First-principles data

orthorhombic O4SiSn (space group Cmmm), N on the O site (N_O) (3-fold site), site fraction 1/16 / GGA-PBEsol / substitution energy 4.52 eV